gaseous BMe2(hfac)⁺ (doublet, cation of: (hexafluoroacetylacetonato)dimethylborane) was studied in ωB97X-D3(BJ), where its E_ZPE equals 3.975 eV.
gaseous Ru(CO)4(PH3)⁻ (doublet, in loosely held pieces, anion of: tetracarbonyl(phosphine)ruthenium) was studied in ωB97X-D3(BJ), where its E_ZPE equals 1.534 eV.
Within ωB97X-D3(BJ), gaseous ScH(iPr)2 (name: hydridodiisopropylscandium) is found to have an E_ZPE of 5.132 eV.
gaseous SnCl3(hfac)⁻ (doublet, anion of: trichloro(hexafluoroacetylacetonato)tin) was studied in ωB97X-D3(BJ), where its E_ZPE equals 1.887 eV.
gaseous Ge(MeCp)2 (name: bis(methylcyclopentadienyl)germanium) was studied in ωB97X-D3(BJ), where its E_ZPE equals 6.074 eV.
Within ωB97X-D3(BJ), gaseous SnMe3(NiPr2)⁺ (doublet, cation of: (diisopropylamido)trimethyltin) is found to have an E_ZPE of 8.312 eV.
gaseous RhCp(vtms)⁻ (doublet, rearranged, anion of: (cyclopentadienyl)(vinyltrimethylsilane)rhodium) was studied in ωB97X-D3(BJ), where its E_ZPE equals 6.447 eV.
Within ωB97X-D3(BJ), gaseous InMe2(iPr-amd)⁺ (doublet, cation of: (N,N'-diisopropylacetamidinato)dimethylindium) is found to have an E_ZPE of 8.614 eV.
gaseous S(OtBu)2 (name: bis(tert-butoxo)sulfur) was studied in ωB97X-D3(BJ), where its E_ZPE equals 6.940 eV.
gaseous S(OEt)2⁺ (doublet, cation of: diethoxosulfur) was studied in ωB97X-D3(BJ), where its E_ZPE equals 3.896 eV.
Within ωB97X-D3(BJ), gaseous Ti(GeH3)(NMe2)3⁻ (doublet, anion of: tris(dimethylamido)(germyl)titanium) is found to have an E_ZPE of 7.199 eV.
Within ωB97X-D3(BJ), gaseous W(CO)5(CNMe)⁻ (doublet, in loosely held pieces, anion of: pentacarbonyl(methyl isocyanide)tungsten) is found to have an E_ZPE of 2.354 eV.
gaseous Mo(vtms)(CO)5⁺ (doublet, cation of: pentacarbonyl(vinyltrimethylsilane)molybdenum) was studied in ωB97X-D3(BJ), where its E_ZPE equals 5.392 eV.
gaseous Co(acac)(CO) (name: (acetylacetonato)(carbonyl)cobalt) was studied in ωB97X-D3(BJ), where its E_ZPE equals 3.304 eV.
gaseous Fe(CO)3(thf) (name: tricarbonyl(tetrahydrofuran)iron) was studied in ωB97X-D3(BJ), where its E_ZPE equals 3.904 eV.
Within ωB97X-D3(BJ), gaseous Cu(hfac)2⁻ (singlet, anion of: bis(hexafluoroacetylacetonato)copper) is found to have an E_ZPE of 3.613 eV.